Computed values

Re diffusion in bulk hcp Ru was studied in DFT-PBEsol (remark: the same calculation in r2SCAN missed its lab check), where its relative stability of substitutional Re (energy above the lowest-energy Re state there) equals 0.00 eV and its ΔE(Re_Ru–V_Ru) vs. the lowest-energy Re configuration there equals 3.06 eV.